DFT results

At the PBE level, BaCa2PAs (P4mm) shows a ΔEf of -1.0 eV/atom.
At the MS2 level, monoclinic HfPtS₄ (P2/m) (remark: doubtful: it includes the strain energy of another functional's geometry) shows a ΔEf of -0.9 eV/atom.
At the PET-OMat-S (machine-learned potential) level, orthorhombic MnZnPd₂ (Pmmm) shows a ΔEf of -0.4 eV/atom.
At the PBE level, trigonal Ge₂Ga₂O₅ (P3̄m1) (remark: doubtful: it includes the strain energy of another functional's geometry) shows a ΔEf of -1.1 eV/atom.
According to PET-OMat-S (machine-learned potential), WMoN2 (Cc) has a ΔEf of -0.4 eV/atom.
According to PBE+U, tetragonal Li₂MnGeO₅ (P4/nmm) has a ΔEf of -2.1 eV/atom.
At the PBEsol level, orthorhombic Al₄P₂BiSb (Pmm2) shows a ΔEf of -0.2 eV/atom.
At the PBE level, cubic BaSrRu₂O₆ (Fm3̄m) shows a ΔEf of -1.9 eV/atom.